Formula  Space group  Theory  Incompressibility [GPa]
Tb3Pt4Si4  Immm  r2SCAN  136
GeSiS4  P21/c  r2SCAN  9
Ti4CuN2  Cmcm  r2SCAN  205
LaGd15Bi16O48  R3  r2SCAN  73
SrMg6Sn2  P4/mmm  r2SCAN  41
Ni2Te4I  R-3m  r²SCAN+rVV10  53
Ba5Ti2W2O15  P-3m1  r2SCAN  132
SrAlGe  P-6m2  r²SCAN+rVV10  53
Hg8Cd3PtTe8S4  Cm  r²SCAN+rVV10  46
Sc2Fe3Al  P6_3/mmc  r2SCAN  103
Y2MgO  R-3m  r2SCAN  65
PtCdSi  P4/nmm  r2SCAN  123